How well do first-principles methods describe UCuSn (P63/mmc)?

Band gap. In the lab it is 0 eV (CaIn2 type, a metal, no gap). Calculations give 0.00 eV with r2SCAN, 0.00 eV with PBEsol+SOC, 0.00 eV with AM05, 0.00 eV with PBEsol, 0.00 eV with rVV10, 0.00 eV with LDA (VWN), 0.00 eV with PBE and 0.00 eV with HSE06.